B3LYP-D4/C-PCM gives the first intermediate in the aqueous cleavage of the Si-Sb bond of SiH2(OH)-SbH2 (a cluster model of antimony-doped silicon) by OH⁻ (3 further explicit waters, etchant at 1 mol/L, associative path; at this point: adduct) a Si–Sb distance to the leaving group of 3.079 Å.

B3LYP-D4/C-PCM predicts that the first transition state in the aqueous cleavage of the Si-Sb bond of SiH2(OH)-SbH2 (a cluster model of antimony-doped silicon) by HF2⁻ (3 further explicit waters, etchant at 1 mol/L, associative path; at this point: Si-F forms) (remark: the vibrations don't confirm a saddle) has a Si–Sb distance to the leaving group of 2.600 Å, an imaginary frequency magnitude of 17 1/cm, a length of the partially formed Si-F bond of 2.416 Å and an attack angle relative to the bond to the leaving group of 78 °.

B3LYP-D4/C-PCM predicts that the intermediate in the aqueous cleavage of the Si-Sb bond of SiH2(OH)-SbH2 (a cluster model of antimony-doped silicon) by water (3 further explicit waters, in pure water, direct path with no adduct; at this point: with the bond broken and a new group on the center) has a Si–Sb distance to the leaving group of 4.393 Å.